Crystal, Symmetry, System, Method, Remark, Result
L12 Mn₃Pt, #221, "tin-for-platinum substitution (Sn_Pt), 25% Sn substitution", r²SCAN, -, D(E) averaged from about 0.4 eV below to about 0.4 eV above E_F 0.570 states/eV per atom; spin polarization near E_F -43.49 %; M_tot per cell 48.16 Bohr magnetons; maximum local spin moment 3.996 Bohr magnetons
TiNiAl₂, #156, "platinum-for-nickel substitution (Pt_Ni), 1 of 9 replaced", HSE, -, D(E) averaged from about 0.4 eV below to about 0.4 eV above E_F 0.362 states/eV per atom
TiTaC₂, #99, "zirconium-for-tantalum substitution (Zr_Ta) (site 3 of 3), 1 of 12 replaced", HSE, -, D(E) averaged from about 0.4 eV below to about 0.4 eV above E_F 0.220 states/eV per atom
HfRh₂Ga, #123, -, r²SCAN+SOC, -, D(E) averaged from about 0.4 eV below to about 0.4 eV above E_F 0.444 states/eV per atom
TiMo3S7Se, Pm, "neutral S-on-Mo antisite (next to 5 S and 1 Se), 24-atom cell", r²SCAN+D3(BJ), -, D(E) averaged from about 0.4 eV below to about 0.4 eV above E_F 0.389 states/eV per atom
δ′-Ti₂N, -, -, BLYP, -, D(E) averaged from about 0.4 eV below to about 0.4 eV above E_F 0.510 states/eV per atom
L12 Pt₃Sn, #221, "germanium-for-platinum substitution (Ge_Pt), 1 of 24 replaced", r²SCAN+SOC, -, D(E) averaged from about 0.4 eV below to about 0.4 eV above E_F 0.397 states/eV per atom
Hf₄O, #15, "zirconium-for-hafnium substitution (Zr_Hf) (14-fold site), 1 of 24 replaced", GGA-PBEsol, -, D(E) averaged from about 0.4 eV below to about 0.4 eV above E_F 0.618 states/eV per atom
PdAu₁₇In₉, #107, -, r²SCAN, -, D(E) averaged from about 0.4 eV below to about 0.4 eV above E_F 0.312 states/eV per atom
Hf₆ZrNbN₈, #8, "neutral antisite zirconium on the hafnium sublattice (Zr_Hf) (site 2 of 6), 48-atom simulation cell", HSE, -, D(E) averaged from about 0.4 eV below to about 0.4 eV above E_F 0.274 states/eV per atom
YNiIn, #157, -, rev-vdW-DF2, -, D(E) averaged from about 0.4 eV below to about 0.4 eV above E_F 0.713 states/eV per atom
Nb₂Cr, #139, "neutral vacant chromium site (Va_Cr), 27-atom simulation cell", r²SCAN, -, D(E) averaged from about 0.4 eV below to about 0.4 eV above E_F 1.006 states/eV per atom
Hf3C2Sb, P63/mmc, "neutral C interstitial, 36-atom cell", r²SCAN, -, D(E) averaged from about 0.4 eV below to about 0.4 eV above E_F 0.293 states/eV per atom
IrAl3, P63/mmc, "Bi substituting for Ir, 25% Bi", MGGAC, -, D(E) averaged from about 0.4 eV below to about 0.4 eV above E_F 0.209 states/eV per atom
Ba2Mg17, R-3m, "neutral Ba vacancy, 38-atom cell", r²SCAN, -, D(E) averaged from about 0.4 eV below to about 0.4 eV above E_F 0.483 states/eV per atom
V₂MoSi, #131, -, optB88-vdW, -, D(E) averaged from about 0.4 eV below to about 0.4 eV above E_F 0.838 states/eV per atom
CoHfF₆, #225, "iron-for-cobalt substitution (Fe_Co), 1 of 4 replaced", r²SCAN+rVV10, "doubtful: the run may have ended in a false, metastable or unconverged electronic or spin state", D(E) averaged from about 0.4 eV below to about 0.4 eV above E_F 0.411 states/eV per atom; spin polarization near E_F -100 %
Zr₆PtIn, #200, -, GGA-PBEsol, -, D(E) averaged from about 0.4 eV below to about 0.4 eV above E_F 1.030 states/eV per atom
RhBiS₂, #166, "selenium-for-sulfur substitution (Se_S), 1 of 14 replaced", GGA-PBEsol, -, D(E) averaged from about 0.4 eV below to about 0.4 eV above E_F 0.269 states/eV per atom
MgPd₇Te₂, #139, "neutral vacant tellurium site (Va_Te), 30-atom simulation cell", GGA-PBEsol, -, D(E) averaged from about 0.4 eV below to about 0.4 eV above E_F 0.494 states/eV per atom
MoTlO₄, #65, -, WC, -, D(E) averaged from about 0.4 eV below to about 0.4 eV above E_F 0.197 states/eV per atom; spin polarization near E_F 42.92 %; maximum local spin moment 0.440 Bohr magnetons
Nb₂WReSe₈, #25, "tantalum-for-rhenium substitution (Ta_Re), 1 of 4 replaced", r²SCAN+D3(BJ), doubtful, D(E) averaged from about 0.4 eV below to about 0.4 eV above E_F 0.301 states/eV per atom; spin polarization near E_F -28.82 %; M_tot per cell 6.633 Bohr magnetons; maximum local spin moment 0.509 Bohr magnetons
Ta4NbCN4, P3m1, "Sb substituting for Nb, 1 in 4", MS-B86bl, -, D(E) averaged from about 0.4 eV below to about 0.4 eV above E_F 0.308 states/eV per atom
FeCo2Ni, P3m1, "Zn substituting for Co (site 2 of 6), 16.7% Zn", r²SCAN, -, D(E) averaged from about 0.4 eV below to about 0.4 eV above E_F 0.757 states/eV per atom; spin polarization near E_F -63.07 %; M_tot per cell 18.91 Bohr magnetons; maximum local spin moment 2.802 Bohr magnetons
Cu₂Ti₃CrS₈, #166, "tellurium-for-sulfur substitution (Te_S) (next to 1 Cu and 3 Ti), 1 of 16 replaced", GGA-PBEsol, not the ground state, D(E) averaged from about 0.4 eV below to about 0.4 eV above E_F 0.433 states/eV per atom; maximum local spin moment 2.611 Bohr magnetons
MgIr₄Zn₂Ga, #123, "silicon-for-gallium substitution (Si_Ga), 1 of 4 replaced", r²SCAN, -, D(E) averaged from about 0.4 eV below to about 0.4 eV above E_F 0.441 states/eV per atom
La₆RhZn₂, #189, "neutral vacant zinc site (Va_Zn), 27-atom simulation cell", vdW-DF2, -, D(E) averaged from about 0.4 eV below to about 0.4 eV above E_F 1.323 states/eV per atom
La8SiBi5, I-4, "neutral Bi vacancy (site 1 of 2), 28-atom cell", r²SCAN, -, D(E) averaged from about 0.4 eV below to about 0.4 eV above E_F 0.957 states/eV per atom
Ca₃ZnN, #221, -, HSE, -, D(E) averaged from about 0.4 eV below to about 0.4 eV above E_F 0.477 states/eV per atom; G_VRH 34.91 GPa; VRH-averaged elastic modulus E 84.77 GPa; second-order elastic constant C11 92.94 GPa; second-order elastic constant C12 27.69 GPa; second-order elastic constant C44 36.51 GPa
NbRh, P4/mmm, "Hf substituting for Nb, 1 in 16", r²SCAN, -, D(E) averaged from about 0.4 eV below to about 0.4 eV above E_F 0.824 states/eV per atom
Zr7C2N5, C2/m, "neutral N-on-C antisite, 42-atom cell", HSE, -, D(E) averaged from about 0.4 eV below to about 0.4 eV above E_F 0.245 states/eV per atom
Cu₆Zn₅Ge, #10, "neutral nitrogen at an interstitial site (Nᵢ), 24-atom simulation cell", r²SCAN, -, D(E) averaged from about 0.4 eV below to about 0.4 eV above E_F 0.236 states/eV per atom